Calculated properties

[PBEsol] (11-20) HfMoN2 surface (P-6m2, no. 187), 4.4 Å film: surface energy per unit area = 2.6 J/m2
[LDA] Hf3Ta3ZrV2 (R3, no. 146) (remark: doubtful: it includes the strain energy of another functional's geometry): energy of mixing ΔE_mix (reference states: HfTaZr and HfTaV, both in space group P3m1) = -14.23 meV per atom
[r2SCAN] (0 0 1) Ni2SeTe2 surface (P-1, no. 2), 9.9 Å film: E_vac − E_F = 4.8 eV
[HSE06] Ca2PdNi3As4 (P-4m2, no. 115): density of states N(E) averaged over approximately E_F ± 0.4 eV = 0.405 states/eV per atom